Simulation summary

- Ba2SrCaTe4 (space group P2/m): r2SCAN meta-GGA a-axis lattice constant 8.333 Å, b-axis lattice constant 4.812 Å, lattice constant c 8.347 Å, mass density 4.801 g/cm^3, nearest-neighbor distance averaged over all atoms 3.349 Å, conventional unit cell angle β 109.4 °
- InSiTe3 (space group P-31m, No. 162), cadmium substitutional on silicon, sublattice concentration 1/6: r2SCAN+rVV10 (remark: doubtful) energy of substitution 1.39 eV
- NiCo2Ge2 (space group P-6m2, No. 187): DFT (PBEsol) (remark: not the ground state) B_0 181 GPa
- IrPt8 (space group I4/mmm, No. 139): DFT-LDA (remark: doubtful: it includes the strain energy of another functional's geometry) formation enthalpy 0.05 eV/atom